Calculated properties

- CsRbC2O2 (Cmcm): GGA-PBEsol (remark: doubtful: the cell and its end members may not have kept one structure) energy of mixing from CsCO and RbCO in the I4/mmm structure 6.544 meV/atom